Simulation summary

When the (010) surface of Mg2SeS (Pna21) is calculated with r²SCAN, the surface energy is 0.57 J m⁻².